Calculated properties

| crystal | symmetry | theory | closest Fe–Fe contact distance [Å] | minimum Fe–P interatomic distance [Å] | minimum W–Fe interatomic distance [Å] |
|---|---|---|---|---|---|
| Fe3PW2 | P63/mmc | r2SCAN | 2.35 | 2.36 | 2.74 |